Calculated properties

Al(CH3)I(ads) → Al(CH3)(ads) + I(ads) on the Mo(110) surface; RPBE//rev-vdW-DF2 (remark: this method puts whole depositions too far uphill; an adsorbate has partly split; a pose with a barely broken bond is lower); reaction energy at infinite separation of the adsorbed species: -0.35 eV
surface reaction CH2C_ads → CH2_ads + C_ads over Ru(10-11); r2SCAN+rVV10//rev-vdW-DF2 (remark: not checked against measurements); reaction energy at infinite separation of the adsorbed species: -0.59 eV